DFT results

[PBEsol] LuO7ScSi2 [C2]: average distance between Si and its 4 nearest neighbours = 1.636 Å
[PBEsol] Ni3PtSi4 [Pm], substitutional Ag on the Ni site (site 2 of 3), substitution level 1/12: ΔE_sub = 2.49 eV
[PBEsol] GaInSb2(11-20) surface [P3m1], 4.5 Å thin film: electron affinity χ = 3.82 eV
[PBEsol+U] HfO8TiVZr [Cmm2] (remark: doubtful): CBM effective mass = 2.17 m_0
[PBE] CaCu5-type LaNi5 [P6/mmm]: DOS near E_F (about ±0.4 eV) = 1.031 states/eV per atom, spin polarization near the Fermi level = -34.58 %, largest atomic spin magnetic moment = 0.341 Bohr magnetons
[PW91] Mg5Zn2O7 [I4/mmm], Ga substituting for Mg (site 1 of 3), 10% Ga (remark: doubtful): total magnetic moment per cell = 0.114 Bohr magnetons, largest atomic spin magnetic moment = 0.045 Bohr magnetons
[RPBE] Pt4SSe4Te3, freestanding sheet (remark: doubtful): electron affinity χ = 3.72 eV
[PBEsol] N5Ti4Zr [I4/m] (remark: without LO-TO splitting): highest phonon wavenumber at q = 0 (without LO–TO splitting) = 637 cm⁻¹
[PET-OMat-S (machine-learned potential)] C2SiTa [P3m1], substitutional Nb on the Ta site, substitution level 1/9: ΔE_sub = 0.25 eV
[LDA] diamond cubic Si [Fd-3m]: computed energy band gap = 0.46 eV; vs lab value: band gap 1.12 eV (cubic, 298 K)
[PBEsol] GaInPSb(11-20) surface [P3m1], 4.2 Å thin film: electron affinity χ = 3.91 eV
[MACE-MPA-0 (machine-learned potential)] Cu3InO2(0001) surface [R-3m], 9.8 Å thin film: surface energy per unit area = 0.10 J m⁻²
[PBE] Mg2GeO4 [Imma], neutral O vacancy (site 4 of 4), 28-atom cell: computed largest eigenvalue gap in the neighborhood of the Fermi level = 2.044 eV, computed electronic gap between occupied and empty levels = 2.044 eV; vs lab value: Mg2GeO4 (spinel, Fd-3m): optical gap 5.1 eV (film, spectroscopic ellipsometry)
[r2SCAN] AlCoInNi [I4/mmm]: net magnetization = 0.22 μ_B/atom
[PBEsol] Al5GaN6 [P3m1], neutral Al monovacancy (site 1 of 5), 48-atom supercell (remark: doubtful: the moment doesn't fit the electron count, so bands are partly filled on this k-mesh): total magnetic moment per cell = 1.387 Bohr magnetons, largest atomic spin magnetic moment = 0.311 Bohr magnetons
[revPBE+D3] β-Si3N4 [P63/m], (0001) surface, 7.3 Å film (remark: doubtful: it includes the strain energy of another functional's geometry): surface energy per unit area = 2.94 J m⁻²; vs lab value: Si3N4 (phase not stated): mean surface energy 1.8 J/m² (clean powder)